Computed values

ordered PtS0.25Se1.25Te0.5 [Pm, #6], neutral sulfur on the platinum site (next to 4 Se and 2 Te), 24-atom cell, from the pure elements; rev-vdW-DF2; ΔEf: 1.66 eV
Cd2SnSi2O8 [C2/m, #12], neutral interstitial oxygen, 26-atom cell; r2SCAN; calculated widest DOS gap near the Fermi level EF: 1.447 eV; calculated occupied-unoccupied gap: 1.447 eV